[PW6B95-D3(BJ)//ωB97X-D3(BJ)] gas-phase abstraction by CH3 from the ruthenium complex Ru(cymene)(tmm), yielding Ru(cyclo[C(CH(CH2)(CH3))CHCHC(CH3)CHCH])(tmm) and CH4, cymene: p-cymene, tmm: trimethylenemethane (remark: the same calculation in ωB97M-V missed its lab check on transition metals' reaction enthalpies): ΔH of reaction at 298 K = -19.2 kJ mol⁻¹
[PW6B95-D3(BJ)//ωB97X-D3(BJ)] gas-phase reaction of Sb(N(CH3)2)3 with CH3OH to form Sb(N(CH3)2)2(CH3O) and HN(CH3)2: ΔH of reaction at 298 K = -33.8 kJ mol⁻¹
[PBE0-D3(BJ)//ωB97X-D3(BJ)] the gas-phase protolysis Mo(OH)3F3 + H2O → Mo(OH)4F2 + HF (remark: the same calculation in ωB97M-V missed its lab check on transition metals' reaction enthalpies): ΔH of reaction at 298 K = 22.7 kJ mol⁻¹
[PW6B95-D3(BJ)//ωB97X-D3(BJ)] gas-phase reaction VOCl3 + SiH3N(CH3)2 → VO(N(CH3)2)Cl2 + SiH3Cl (remark: not checked against measurements): ΔH of reaction at 298 K = -60.2 kJ mol⁻¹
[PBE0-D3(BJ)//ωB97X-D3(BJ)] the gas-phase oxidative addition Rh(MeCp) + SiH4 → RhH(MeCp)(SiH3) (remark: the same calculation in ωB97M-V missed its lab check on transition metals' reaction enthalpies; a species has a lower isomer): ΔH of reaction at 298 K = -175.2 kJ mol⁻¹
[ωB97M-V//ωB97X-D3(BJ)] reaction of Ni(NH2)Cl with NH3 to form Ni(NH2)2 and HCl in the gas phase (remark: this method missed its lab check on transition metals' reaction enthalpies): ΔH of reaction at 298 K = 103.8 kJ mol⁻¹, Gibbs free energy of reaction at 100 °C and 1 bar = 108.2 kJ mol⁻¹, Gibbs free energy of reaction at 200 °C and 1 bar = 108.8 kJ mol⁻¹, Gibbs free energy of reaction at 300 °C and 1 bar = 109.1 kJ mol⁻¹, Gibbs free energy of reaction at 400 °C and 1 bar = 109.1 kJ mol⁻¹
[r2SCAN-D4//ωB97X-D3(BJ)] gas-phase ligand exchange between Ga(CH3)3 and GeH4 to form GaH(CH3)2 and GeH3CH3 (remark: not checked against measurements): ΔH of reaction at 298 K = 5.8 kJ mol⁻¹
[PW6B95-D3(BJ)//ωB97X-D3(BJ)] gas-phase ligand exchange between SiF4 and SiCl4 to form SiClF3 and SiCl3F (remark: not checked against measurements): ΔH of reaction at 298 K = 3.7 kJ mol⁻¹